| formula | case | theory | remark | result |
|---|---|---|---|---|
| bare (-111) surface of monoclinic HfO2 | Br atom (in Br3Si; bonded to Si, and to Hf of the surface; one of 2 alike) of reacted SiBr4 (split into Br3Si (on Hf and O) and Br (on Hf)), surface coverage 0.76 nm⁻² | HSE06 ΔSCF on r²SCAN+rVV10 geometries | not checked against measurements; other products may be lower | Br 3d5/2 binding energy shift relative to Br bonded to Si in gas-phase SiBr4 -0.62 eV |
| (101) surface of α-cristobalite SiO2 with 4.9 Q³ silanols/nm² | band of the O-H stretch of weakly hydrogen-bonded OH bonded to Si (one mode per cell) at the reacting site after the step O-HfCl3* + glycol → O-HfCl2(OCH2CH2OH)* + HCl (earlier: HfCl4 binds at O-H and loses Cl as HCl), cell area 1.6 nm² | r²SCAN+rVV10 | the product may have lower forms | mean bond length ⟨r⟩ of the stretching bonds 0.966 angstrom; axial component of the bond's Cartesian interatomic force constant 48.2 eV/Å²; H-bond length d(H···O) 2.48 angstrom |